Task: estimate the PBEsol result for Fe6AlSn [P4/mmm].
Answer: theoretical band gap 0.00 eV